{"compound": "rhombohedral NaTlSr2Br6 (sodium thallium strontium bromide)", "space_group": "R3", "method": "r2SCAN+rVV10", "average Na Bader charge [e]": 0.88, "average Tl Bader charge [e]": 0.68, "average Sr Bader charge [e]": 1.60, "average Br Bader charge [e]": -0.79}
{"compound": "triclinic C6H9ClN2", "space_group": "P-1", "method": "HSE06", "calculated band gap E_g [eV]": 4.84}
{"compound": "trigonal Ba3SrSb2O9", "space_group": "P-3m1", "method": "r2SCAN", "main component V_zz of the EFG tensor at Sr [×10²¹ V/m²]": -6.10, "strontium electric field gradient (EFG) asymmetry parameter": 0.00, "unsigned quadrupole coupling constant (QCC) of Sr [MHz]": 45.0, "position of the highest-frequency peak in the strontium NQR spectrum [MHz]": 7.50, "main component V_zz of the EFG tensor at Sb [×10²¹ V/m²]": 8.41, "antimony electric field gradient (EFG) asymmetry parameter": 0.00}
{"compound": "RaGe6N8", "space_group": "Imm2", "method": "r2SCAN", "convex hull distance ΔE_hull [meV per atom]": 0.0, "atomization energy per atom [eV per atom]": 4.55, "D_calc [g/cm^3]": 6.11, "energy of formation including the spin-orbit interaction [eV per atom]": -0.343}
{"compound": "tetragonal Nd-Cu-Ga compound NdCuGa3", "space_group": "I4mm", "method": "r2SCAN", "optical absorption per unit volume of a small spherical particle in water between 400 and 700 nm [μm²/μm³]": 12, "optical absorption per unit volume of a small spherical particle in water between 700 and 1350 nm [μm²/μm³]": 4.5}
{"compound": "orthorhombic CuCrTiSe4 (copper chromium titanium selenide)", "space_group": "Imma", "method": "r2SCAN", "Se 4p orbital occupancy per atom": 4.7, "Se 4p-band center vs. E_F (occupied states) [eV]": -3.48}
{"compound": "rhombohedral CaLaNiSi (calcium lanthanum nickel silicide)", "space_group": "R3m", "method": "r2SCAN+rVV10", "reflectivity (450 nm) [%]": 44, "reflectivity (550 nm) [%]": 40, "reflectivity (633 nm) [%]": 51, "reflectivity (650 nm) [%]": 50}
{"compound": "orthorhombic Ca-In-Ga-Sn compound CaIn2GaSn", "space_group": "Cmcm", "method": "r2SCAN", "Ga 4p orbital occupancy per atom": 1.9, "Ga 4p-band center vs. E_F (occupied states) [eV]": -2.99, "Sn 5s orbital occupancy per atom": 1.6, "Sn 5s-band center vs. E_F (occupied states) [eV]": -6.85, "Sn 5p orbital occupancy per atom": 2.8, "Sn 5p-band center vs. E_F (occupied states) [eV]": -2.58}
{"compound": "tetragonal HgCo(SCN)4", "space_group": "I-4", "method": "r2SCAN", "B/G": 2.04, "compressional wave velocity [km s⁻¹]": 2.26, "transverse acoustic velocity [km s⁻¹]": 1.23, "mean sound velocity v_m [km s⁻¹]": 1.37, "Debye temperature θ_D [K]": 150, "glass limit of κ_lat [W/(m K)]": 0.35}
{"compound": "monoclinic BaPuV2O8 (barium plutonium vanadium oxide)", "space_group": "C2/m", "method": "r2SCAN+U", "net spin moment [Bohr magnetons per atom]": 0.33}
{"compound": "monoclinic Ba-Pt-In compound Ba4Pt2In3", "space_group": "C2/m", "method": "r2SCAN", "enthalpy of formation [eV per atom]": -0.65}
{"compound": "triclinic C9H11Cl3N2O5", "space_group": "P-1", "method": "r2SCAN+rVV10", "enthalpy of formation [eV per atom]": -0.38}